DFT results

| Formula | Symmetry | System | Method | Lowest optical phonon at the zone centre (negative if imaginary) [cm⁻¹] |
|---|---|---|---|---|
| trigonal Sc2Ge2Te5 | P-3m1 | (0001) plane strained biaxially by -3% | rVV10 | 35.55 |